## HfNi6Al (space group P4/mmm)
r2SCAN meta-GGA results
formation energy: -0.5 eV/atom

## Mg2CdSc6In3 (space group C2/m)
AM05 results
remark: doubtful: it includes the strain energy of another functional's geometry
formation energy: -0.3 eV/atom

## AuCoP (space group P4/nmm)
HSE06 hybrid DFT results
formation energy: 0.1 eV/atom

## Ta2NbWC3 (space group R3m)
DFT (PBEsol) results
formation energy: -0.5 eV/atom

## TiNi2Cu (space group P4/mmm)
OFR2 results
formation energy: -0.3 eV/atom

## Sn4AsSbBr2 (space group P2/m)
DFT (PBEsol) results
formation energy: -0.3 eV/atom

## VRh (space group P2/m)
DFT (PBEsol) results
formation energy: -0.4 eV/atom

## ZrTiSnS6 (space group P3m1)
HSE06+D3(BJ) results
formation energy: -1.3 eV/atom